First-principles data

wurtzite zinc monoxide (#186), (S$_\text{O}$–Zn$_\text{i}$) defect complex, q = +2 | r2SCAN (remark: such values missed their lab check, which had only other elements) | Zn 2p core-electron binding energy shift ΔCEBE referenced to defect-free bulk (initial-state model, mean of 2 atoms at a distance of 3.7 Å from the defect centre) 1.21 eV
indium gallium zinc oxide (#10), (W$_\text{In}$–V$_\text{Zn}$) defect complex, row-ordered Ga/Zn, charge state +1, at the In site coordinated by 6 O (2.17–2.23 Å) | r2SCAN (remark: such values missed their lab check, which had only other elements) | Zn 2p binding energy shift relative to defect-free bulk in the initial-state approximation (single atom 2.9 Å from the defect centre) 0.53 eV | Ga 2p binding energy shift relative to defect-free bulk in the initial-state approximation (single atom 2.9 Å from the defect centre) 0.49 eV | Zn 2p binding energy shift relative to defect-free bulk in the initial-state approximation (single atom 4.3 Å from the defect centre) -0.05 eV | Ga 2p binding energy shift relative to defect-free bulk in the initial-state approximation (single atom 4.4 Å from the defect centre) -0.19 eV | Zn 2p binding energy shift relative to defect-free bulk in the initial-state approximation (single atom 4.4 Å from the defect centre) -0.17 eV